DFT results

vdW-DF2 predicts that neutral V_Sn in Heusler SnNi2U (32-atom cell, chemical potentials of the pure elements) (remark: doubtful: it includes the strain energy of another functional's geometry) has a formation energy of 1.45 eV.

HSE gives the (0 1 0) surface of BaV2O6 (barium metavanadate) (space group P21/c) (film thickness 10.6 Å) a computed band gap of 3.55 eV.

r²SCAN gives neutral C_Al (next to 6 Al and 6 Hf) in hafnium niobium aluminum carbide (Hf3NbAl2C2) (space group P3m1) (32-atom cell, chemical potentials of the pure elements) a formation energy of 3.35 eV.

r2SCAN+rVV10 gives intermetallic TaCo4Al3 (space group I4/mmm) a density of states N(E) averaged over approximately EF ± 0.2 eV of 0.272 states/eV per atom, a spin polarization near the Fermi level of 45.63 % and a highest spin moment of any atom of 0.761 μB.

LDA gives As_Se (site 4 of 8) in copper gallium aluminum selenide (Cu4Ga3AlSe8) (space group P1) (substitution level 1/16) a computed highest occupied to lowest unoccupied eigenvalue gap of 0.000 eV.

HSE predicts that the (1 0 0) AgLiSO4 surface (space group I-4) (film thickness 10.1 Å) has an ionization energy of 7.93 eV.

GGA-PBEsol predicts that neutral V_Ga in manganese gallium germanide (MnGaGe) (space group I4/mmm) (30-atom cell, chemical potentials of the pure elements) has a formation energy of 1.26 eV.

HSE gives a neutral C vacancy (site 2 of 3) in Hf4VC5 (space group R-3m) (30-atom cell, from the pure elements) (remark: doubtful: it includes the strain energy of another functional's geometry) a formation energy of -0.60 eV.